DFT results

| Formula | Case | Method | Remark | Relative enthalpy at 298 K (vs. separated reactants) [kJ/mol] |
|---|---|---|---|---|
| an intermediate of the gas-phase ligand exchange TaCl5 + BH3 → TaHCl4 + BH2Cl | singlet, with both the old and the new bonds | PW6B95-D3(BJ)//ωB97X-D3(BJ) | not checked against measurements | -80.5 |
| post-reaction complex of the ligand exchange AlF₃ + AlH₃ → AlHF₂ + AlH₂F in the gas phase | singlet state | PW6B95-D3(BJ)//ωB97X-D3(BJ) | not checked against measurements | -211.0 |